| Formula | Space group | System | Functional | Remark | Result |
|---|---|---|---|---|---|
| rutile stannic oxide | - | sodium on the tin site ($\mathrm{Na_{Sn}}$) | DD-RSH-CAM | this charge state isn't settled | shortest Na–O bond length, q = +1 2.15 Å; Na displacement from the ideal lattice site, charge state +1 0.00 Å; shortest Na–O bond length, q = -1 2.19 Å; Na displacement from the ideal lattice site, charge state -1 0.00 Å; shortest Na–O bond length, q = -2 2.20 Å; Na displacement from the ideal lattice site, charge state -2 0.09 Å |
| ferroelectric lithium metatantalate | R3c | sodium on the lithium site ($\mathrm{Na_{Li}}$) | DD-RSH-CAM | this charge state isn't settled | shortest Na–O bond length, q = +4 2.12 Å; Na displacement from the ideal lattice site, charge state +4 1.12 Å; shortest Na–O bond length, q = +3 2.12 Å; Na displacement from the ideal lattice site, charge state +3 0.88 Å; shortest Na–O bond length, q = 0 2.17 Å; Na displacement from the ideal lattice site, charge state 0 0.12 Å |